We ran DFT (LDA) on Y₄P₂Se₂S (P-42m) (remark: doubtful: it includes the strain energy of another functional's geometry) and found that its energy of mixing from Y4P2Se3 and Y4P2S3 in the P-43m structure is -2.766 meV/atom.